{"formula": "CH₄As₂Te", "sg": "P2₁/c, #14", "xc": "rVV10", "remark": "without LO-TO splitting", "highest zone-center phonon frequency [cm-1]": 2073}
{"formula": "InSbSe₂", "sg": "R3m, #160", "xc": "rVV10", "remark": "without LO-TO splitting", "highest zone-center phonon frequency [cm-1]": 158}
{"formula": "VMnNi₂", "sg": "I4/mmm, #139", "xc": "MACE-MPA-0 (machine-learned potential)", "remark": "without LO-TO splitting", "highest zone-center phonon frequency [cm-1]": 271}
{"formula": "LiCd₂GaTe₄", "sg": "I4̄2m, #121", "xc": "DFT (PBEsol)", "remark": "without LO-TO splitting", "highest zone-center phonon frequency [cm-1]": 310}